First-principles data

monoclinic HfO$_{2}$ [P2$_{1}$/c], Au$_\text{i}$, net spin 0 μB at charge +1 and 1 μB at charge 0; DD-r²SCAN (remark: one charge is never the lowest (negative U)); mass-weighted lattice relaxation ΔQ between the +1 and 0 charge states: 2.89 amu^½ Å; largest shift in atomic position between the relaxed +1 and 0 charge states: 0.22 Å